BaAuAl (space group P4/nmm) / r2SCAN / average interband ε₂ between 800 and 2500 nm: 22
monoclinic La2NiGeN (space group P2_1/m) / r2SCAN / average interband ε₂ between 800 and 2500 nm: 20